Within DFT (r2SCAN), a neutral missing Sn atom (VSn) (site 1 of 3) in Ca2AgZn3Sn4 (P-4m2, tetragonal) (simulation box of 30 atoms) (remark: doubtful: a label or description may not fit the structure that was computed) is found to have an average nearest-neighbor outward relaxation at the defect site of -0.815 Å.
Within DFT (PBEsol), a neutral missing C atom (VC) (next to 4 Nb and 2 Ti) in Ti3Nb3C2N4 (Pm, monoclinic) (simulation box of 24 atoms) is found to have an average nearest-neighbor outward relaxation at the defect site of 0.055 Å and a largest displacement magnitude among host-lattice atoms of 0.138 Å.